[PET-OMat-S (machine-learned potential)] copper monotelluride (CuTe), 2D sheet, in-plane strain: +1.5%, biaxial: total energy per atom referenced to zero strain = 4.246 meV/atom, average in-plane stress σ2D (+ tensile, − compressive) = 1.303 N/m
[r2SCAN] layered perovskite strontium pyroniobate (Cmc2_1), (100) biaxial strain, ε∥ = -1.5%, ε⊥ = 0: total energy per atom referenced to zero strain = 4.897 meV/atom, average in-plane normal stress (+ tensile, − compressive) = -3.463 GPa
[revPBE+D3(BJ)] Sr2BN2Br (R-3m), -2% biaxial strain parallel to (0001): total energy per atom referenced to zero strain = 5.055 meV/atom, average in-plane normal stress (+ tensile, − compressive) = -1.935 GPa
[GFN1-xTB (tight binding)] ordered Sn0.1Si0.9 (I-4m2), +1% axial strain along [001] at fixed cross-section: total energy per atom referenced to zero strain = 0.876 meV/atom, uniaxial stress (tension positive) = 1.213 GPa
[SevenNet-0 (machine-learned potential)] tantalum pentoxide (Ta2O5) (Cm), +1.6% axial strain along [001] at fixed cross-section: total energy per atom referenced to zero strain = 2.921 meV/atom, uniaxial stress (tension positive) = 4.380 GPa
[PET-OMat-S (machine-learned potential)] lutetium pyrosilicate (Lu2Si2O7) (C2/m), +2.4% axial strain along [100] at fixed cross-section: total energy per atom referenced to zero strain = 6.488 meV/atom, uniaxial stress (tension positive) = 6.674 GPa
[MACE-MPA-0 (machine-learned potential)] yttrium niobate (YNbO4) (P2_1), -1.6% biaxial strain parallel to (100): total energy per atom referenced to zero strain = 5.735 meV/atom, average in-plane normal stress (+ tensile, − compressive) = -4.596 GPa
[PET-OMAD-S (machine-learned potential)] geikielite (magnesium titanate) (R-3), (0001) biaxial strain, ε∥ = +2%, ε⊥ = 0: total energy per atom referenced to zero strain = 11.19 meV/atom, average in-plane normal stress (+ tensile, − compressive) = 8.453 GPa